r2SCAN+U gives VTaO5 in P4/n a volumetric mass density of 5.70 g/cm³ and an E_hull (compound itself excluded from the hull) of 25 meV atom⁻¹. r2SCAN+rVV10 gives In2LiS4 in Fd-3m a ħω_p,a of 1.57 eV, a b-axis plasma energy ħω_p of 1.57 eV, a Drude plasma frequency for E ∥ c of 1.57 eV and a max. eigenvalue of the ω_p tensor of 1.57 eV. DFT (r2SCAN) gives the TmGeO (01-13) surface in P-3m1 (remark: may be polar) a surface energy of 1.16 J/m^2. hybrid DFT (HSE06) gives TlSbTe2 (thallium antimony ditelluride) in R-3m a calculated E_g^dir of 0.33 eV and a calculated E_g^SOC of 0.00 eV. DFT (r2SCAN) predicts that TaCu3 in P4/nmm has a total magnetic moment per atom of 0.00 μB per atom. r2SCAN+U gives MnBiPbO4 in P-421c a volumetric mass density of 7.86 g/cm³ and an E_hull (compound itself excluded from the hull) of 56 meV atom⁻¹. r2SCAN+rVV10 gives Na2N3Cl in R-3m a calculated bandgap energy of 4.79 eV. DFT (r2SCAN) predicts that Zr3MgCaC2O3 in R3m has a cell volume per atom of 12.4 Å³ per atom. hybrid DFT (HSE06) predicts that MoGeAs in Cm has a cell volume per atom of 16.5 Å³ per atom. the Bethe-Salpeter equation (on r2SCAN's bands) gives AlCaGeCl7 in P3 (gap: G0W0) a Bethe-Salpeter binding energy E_b of the first singlet exciton of 2.023 eV, an energy separation from S_1 to the first bright excitonic state of 0.000 meV, an offset above S_1 of the lowest singlet exciton that is not optically dark of 0.000 meV, a total oscillator strength f_tot of the first bright exciton of 1.53 per nm³, an oscillator strength of the first bright exciton along its strongest polarization direction of 2.3 per nm³ and a ΔE_ST of 1226.1 meV. DFT (r2SCAN) gives NbHgS2 in P63/mmc a current spin polarisation (positive for majority spin) of 0.00 %, a smallest principal plasma frequency of 0.83 eV, a max. eigenvalue of the ω_p tensor of 3.78 eV, a resistivity scaling figure of merit ρ_0 × λ of 18.9 10⁻¹⁶ Ω m², a resistivity times electron mean free path along the axis where the product is smallest of 12.9 10⁻¹⁶ Ω m² and a worst-axis ρλ product of 252.2 10⁻¹⁶ Ω m². DFT (r2SCAN) gives the NbTiCrO6 (11-20) surface in P3 a surface energy of 1.25 J/m^2.